At the r2SCAN+D3(BJ) level, substitutional phosphorus on the sulfur site (site 2 of 2) in trigonal Pt3S2Se2Te2 (P3m1) (1-in-8 replacement) shows an energy of substitution of 0.07 eV. According to DFT-r2SCAN, tetragonal PdPb2 (I4/mcm) has an electronic DOS in a window of about ±0.4 eV centered on the Fermi energy of 0.450 states/eV per atom, a Hill shear modulus of 18.98 GPa, a Young's modulus (Voigt–Reuss–Hill average) of 52.45 GPa, a stiffness matrix element C11 of 110.7 GPa, a stiffness matrix element C12 of 58.94 GPa and a stiffness matrix element C13 of 56.03 GPa. At the DFT-HSE06 level, Re substituting for In in InBi (P4/nmm) (12.5% Re) shows an electronic DOS in a window of about ±0.4 eV centered on the Fermi energy of 0.557 states/eV per atom. According to DFT-PBEsol, monoclinic GeAs2 (germanium diarsenide) (C2/m) has an electronic DOS in a window of about ±0.4 eV centered on the Fermi energy of 0.424 states/eV per atom and a mixing energy relative to Ge and As in the R-3m structure of -29.22 meV per atom. At the HISS level, orthorhombic NbW4Mo(010) (Cmm2) (13.4 Å thick film) (remark: doubtful: it includes the strain energy of another functional's geometry) shows a surface formation energy of 3.72 J m⁻². According to DFT-PBEsol, substitutional chromium on the cadmium site in černýite (copper cadmium tin sulfide) (1-in-4 replacement) has a total spin magnetic moment of the cell of 3.928 μB and a maximum site-projected spin moment of 3.308 μB. At the DFT-HSE06 level, orthorhombic ordered Sr2Sn0.5Si0.5O4 (F222) (remark: doubtful: it includes the strain energy of another functional's geometry) shows an energy relative to the composition-weighted average of Sr2SiO4 and Sr2SnO4 in their Fddd forms of 22.11 meV per atom. According to SCAN+rVV10, substitutional chlorine on the carbon site in hexagonal Nb2CN (P6_3/mmc) (1-in-8 replacement) (remark: doubtful: it includes the strain energy of another functional's geometry) has an energy of substitution of 0.81 eV. At the vdW-DF3-opt2 level, the (101) surface of NbV4Mn5 (P4/mmm) (11.3 Å film) shows a computed electronic band gap of 0.00 eV. According to MACE-MPA-0 (machine-learned potential), tetragonal ordered Hf0.8Zr0.2C (I4/m) has a Hill shear modulus of 200.0 GPa, a Young's modulus (Voigt–Reuss–Hill average) of 485.9 GPa, a stiffness matrix element C11 of 553.7 GPa, a stiffness matrix element C12 of 150.2 GPa, a stiffness matrix element C13 of 146.7 GPa and a stiffness matrix element C33 of 558.0 GPa. According to r2SCAN+D3(BJ), substitutional nitrogen on the oxygen site (site 2 of 6) in monoclinic Sc3ZrO6 (P2_1/m) (1-in-24 replacement) has an energy of substitution of 2.91 eV. According to DFT-r2SCAN, Al2PAs (C222) has a computed largest spacing between adjacent energy levels near the Fermi level of 1.762 eV and a computed ε(lowest unoccupied) − ε(highest occupied) of 1.762 eV. According to vdW-DF2, a neutral vanadium-site vacancy in rhombohedral VMo7 (R-3m) (32-atom supercell) has an electronic DOS in a window of about ±0.4 eV centered on the Fermi energy of 0.667 states/eV per atom. At the DFT-r2SCAN level, rhombohedral Ba2MgAu (R3m) shows an E_f of -0.41 eV atom⁻¹. At the DFT-HSE06 level, Rb3Te2Se (P3) shows an E_f of -0.98 eV atom⁻¹. At the DFT-PBEsol level, a (101)-cut slab of Hf3Zn2In (film thickness ca. 12 Å, Miller indices {301} referred to the underlying tetragonal lattice) shows a lattice parameter a of 3.008 Å, a b of 12.60 Å, a mean NN distance of 2.843 Å and a thickness d from the bottommost to the topmost atom of 10.48 Å. According to DFT-HSE06, substitutional iodine on the tellurium site (3-fold site) in triclinic Cs2BaCd2Te4 (P-1) (1-in-12 replacement) has a computed largest spacing between adjacent energy levels near the Fermi level of 1.975 eV and a computed ε(lowest unoccupied) − ε(highest occupied) of 0.000 eV. At the DFT-PBEsol level, orthorhombic NiPd7Cu2 (Amm2) shows a magnetic moment of 0.22 μB/atom. At the r2SCAN+SOC level, rhombohedral MoCo3Si4 (R3) shows an electronic DOS in a window of about ±0.4 eV centered on the Fermi energy of 0.687 states/eV per atom. At the DFT-HSE06 level, hexagonal La3Rh2AgIn3 (P-62m) (remark: doubtful: it includes the strain energy of another functional's geometry) shows an E_f of -0.76 eV atom⁻¹. According to TASK, monoclinic ordered Ga0.5Al0.5As0.25Sb0.75 (Pm) has a computed largest spacing between adjacent energy levels near the Fermi level of 1.201 eV and a computed ε(lowest unoccupied) − ε(highest occupied) of 1.201 eV. According to DFT-r2SCAN, orthorhombic PtPd8Sn2 (Immm) has a lattice parameter a of 4.127 Å, a b of 7.317 Å, a c-axis lattice parameter of 11.93 Å, a D_calc of 11.84 g/cm³, a mean NN distance of 2.706 Å and a shortest interatomic distance d_min of 2.690 Å. According to vdW-DF3-opt1, W substituting for Hf in CaHfCu4Al2 (P-6m2) (1 in 4) (remark: doubtful: it includes the strain energy of another functional's geometry) has an energy of substitution of 2.12 eV. At the vdW-DF2 level, substitutional chlorine on the selenium site (3-fold site) in gamma-Sr2GeSe4 (1-in-16 replacement) (remark: doubtful: it includes the strain energy of another functional's geometry) shows an energy of substitution of -1.03 eV.